Computed values

crystal & space group & case & theory & remark & result \\
\hline
Sn4C3O & No. 65 & - & SevenNet-0 (machine-learned potential) & doubtful: it relaxed to a cell whose proportions differ from the given one's by over 8%; without LO-TO splitting & highest Γ-point phonon frequency 486 cm⁻¹ \\
MnMgTeO6 & No. 149 & at 6 gigapascals & DFT-r2SCAN & not the ground state & magnetization M 0.33 μ_B/atom \\